| Crystal | Space group | Functional | Mixing energy relative to Na2H4BO4Cl and Na2H4InO4Cl in the P4/nmm structure [meV per atom] |
|---|---|---|---|
| Na4H8InBO8Cl2 | #115 | mBEEF | 0.714 |